With rVV10, we obtain for Se4I4Br3Cl (P1) a shear modulus (Hill average) of 4.30 GPa, a Young's modulus (Hill average) of 11.58 GPa, a highest zone-centre vibration of the computed cell of 238.1 cm⁻¹, an energy of mixing from SeICl and SeIBr in the P1 structure of 1.499 meV/atom and a Poisson's ratio (Hill average) of 0.346.

With PET-MAD-S 1.6 (machine-learned potential), we obtain for CaRu2Ga3 (P6/mmm) a shear modulus (Hill average) of 59.60 GPa, a Young's modulus (Hill average) of 152.7 GPa, an elastic constant C11 of 155.0 GPa, an elastic constant C12 of 66.90 GPa, an elastic constant C13 of 96.47 GPa and an elastic constant C33 of 275.1 GPa.

Calculations on Mg3HgS4 (P-43m) with PET-OMAD-S (machine-learned potential) yield a shear modulus (Hill average) of 16.52 GPa, a Young's modulus (Hill average) of 45.18 GPa, an elastic constant C11 of 69.43 GPa, an elastic constant C12 of 50.70 GPa, an elastic constant C44 of 24.14 GPa and a Poisson's ratio (Hill average) of 0.368.

Calculations on Y3RuAl3Sn2 (P-62m) with MACE-MPA-0 (machine-learned potential) yield a shear modulus (Hill average) of 46.19 GPa, a Young's modulus (Hill average) of 115.2 GPa, an elastic constant C11 of 112.3 GPa, an elastic constant C12 of 47.30 GPa, an elastic constant C13 of 53.92 GPa and an elastic constant C33 of 157.8 GPa.

Calculations on Cd2AlBiO6 (R3) with SevenNet-l3i5 (machine-learned potential) yield a shear modulus (Hill average) of 62.17 GPa, a Young's modulus (Hill average) of 161.8 GPa, an elastic constant C11 of 257.0 GPa, an elastic constant C12 of 124.4 GPa, an elastic constant C13 of 85.39 GPa and an elastic constant C33 of 163.4 GPa.

With PET-OMAD-S (machine-learned potential), we obtain for NaLi3H4 (Pm-3m) a shear modulus (Hill average) of 22.37 GPa, a Young's modulus (Hill average) of 56.36 GPa, a highest zone-centre vibration of the computed cell of 1094 cm⁻¹, an energy of mixing from LiH and NaH in the Fm-3m structure of 59.33 meV/atom, a Poisson's ratio (Hill average) of 0.260 and a longitudinal speed of sound in a polycrystal of 8.186 km/s.

With PET-MAD-S 1.6 (machine-learned potential), we obtain for Nb6RuAlC4 (P-6m2) a shear modulus (Hill average) of 87.85 GPa, a Young's modulus (Hill average) of 231.4 GPa, an elastic constant C11 of 358.1 GPa, an elastic constant C12 of 110.3 GPa, an elastic constant C13 of 151.3 GPa and an elastic constant C33 of 356.1 GPa.

With PET-MAD-S 1.6 (machine-learned potential), we obtain for Mg3Au4Zn (P4/mmm) a shear modulus (Hill average) of 26.46 GPa, a Young's modulus (Hill average) of 71.53 GPa, an elastic constant C11 of 93.31 GPa, an elastic constant C12 of 73.11 GPa, an elastic constant C13 of 74.34 GPa and an elastic constant C33 of 94.57 GPa.

With EAM (force field), we obtain for Ti2AgAl8 (P4/mmm) a shear modulus (Hill average) of 25.21 GPa, a Young's modulus (Hill average) of 67.68 GPa, an elastic constant C11 of 94.63 GPa, an elastic constant C12 of 59.53 GPa, an elastic constant C13 of 60.43 GPa and an elastic constant C33 of 93.93 GPa.

With MACE-MPA-0 (machine-learned potential), we obtain for LaNi2BiC (Cmcm) a shear modulus (Hill average) of 27.81 GPa, a Young's modulus (Hill average) of 74.01 GPa, a Poisson's ratio (Hill average) of 0.331, a longitudinal speed of sound in a polycrystal of 3.578 km/s, a transverse speed of sound in a polycrystal of 1.799 km/s and an elastic Debye temperature of 227.3 K.

With r²SCAN, we obtain for ScSbSe (I4/mmm) a shear modulus (Hill average) of 34.37 GPa, a Young's modulus (Hill average) of 89.46 GPa, an elastic constant C11 of 133.8 GPa, an elastic constant C12 of 80.39 GPa, an elastic constant C13 of 25.12 GPa and an elastic constant C33 of 150.0 GPa.

Calculations on CdZn6S7 (R3m) with PET-OMAD-S (machine-learned potential) yield a shear modulus (Hill average) of 30.23 GPa, a Young's modulus (Hill average) of 79.66 GPa, an elastic constant C11 of 119.6 GPa, an elastic constant C12 of 51.15 GPa, an elastic constant C13 of 44.48 GPa and an elastic constant C33 of 135.8 GPa.